Calculated properties

gas-phase dissociation Te(NH2)(NEt2)⁺ → Te(NH2)⁺ + NEt2 | ωB97M-V//ωB97X-D3(BJ) (remark: not checked against measurements; a ground state's spin is unsure; the ion is at best metastable) | dissociation energy at 0 K 2.86 eV